Simulation summary

| Formula | Symmetry | Functional | G [GPa] | E-modulus [GPa] | Poisson's ratio | Density [g/cm³] | Bulk modulus under hydrostatic loading [GPa] | AU |
|---|---|---|---|---|---|---|---|---|
| Sr4Ag3Ge | Pmm2, no. 25 | r2SCAN | 15.8 | 40.8 | 0.29 | 4.97 | 31.7 | 0.26 |
| MgAlCrS4 | Imma, no. 74 | r2SCAN | 38.6 | 101 | 0.31 | 2.92 | 87.6 | 0.97 |
| Ta6Nb5Ir | Immm | r2SCAN | 59.9 | 164 | 0.37 | 13.7 | 206 | 0.15 |
| MnP2O7 | P2_1/c, no. 14 | r²SCAN+U | 60.6 | 148 | 0.22 | 3.29 | 82.8 | 1.1 |